Mn2CaSi2C (P4/mmm, #123) was studied in DFT-r2SCAN, where its Mn quadrupolar coupling magnitude equals 46.3 MHz, its Mn NQR frequency ν_NQR (highest line) equals 12.3 MHz, its principal component of the electric field gradient at the silicon site equals 1.62 ×10²¹ V/m², its η of the EFG at Si equals 0.00, its principal component of the electric field gradient at the carbon site equals 2.81 ×10²¹ V/m² and its η of the EFG at C equals 0.00.
SnZnO3 (Pnma, #62) was studied in DFT-r2SCAN, where its heat of formation equals -1.70 eV per atom.
Within DFT-r2SCAN, Ag5CuCa6 (Cmmm, #65) is found to have an average partial charge on calcium by Bader partitioning of 1.33 e, an average partial charge on copper by Bader partitioning of -1.32 e and an average partial charge on silver by Bader partitioning of -1.33 e.
ZnIr4Hf2Sc (R-3m, #166) was studied in DFT-r2SCAN, where its mass density equals 15.8 g cm⁻³.